1. Si surface vacancy on MnP-structured NiSi(101) with Si termination, surface reconstructed within the as-cleaved cell, lowest-energy structure found: r2SCAN (remark: this method missed its lab check on pure metals' adatoms; a lower path may exist; this form of the face wouldn't be stable in equilibrium) migration barrier (across [010]) 1.70 eV, activation energy of diffusion, formation plus migration (across [010], stoichiometric crystal at 300 °C) 2.35 eV
2. diffusion of the interstitial H in bulk CsCl-type NiAl: r2SCAN (remark: not checked against measurements) migration barrier 0.55 eV
3. TiTaN2 (I4_1/amd), aluminum diffusion by exchange with a vacancy, alloy with ordered site occupancy, diffusing atom at a N lattice site, forming a pair with a missing N atom: r2SCAN (remark: not checked against measurements; activation energies built on it missed their lab check) migration barrier (along [010]) 1.60 eV, upper bound on the migration barrier (in all three dimensions) 1.66 eV, top of the highest hop in which the guest moves (above the lowest guest-vacancy pair) 1.09 eV
4. wurtzite AlN (P63mc), H migration by the interstitial mechanism, path: the lowest for long-range travel along one line, charge -1: r2SCAN (remark: not checked against measurements) migration barrier 1.88 eV, migration volume (positive if pressure raises the barrier) 0.2 Å³, slope of the migration barrier with tensile biaxial strain in the (001) plane -201 meV/%, slope of the migration barrier with tensile strain under uniaxial stress along [100] -72 meV/%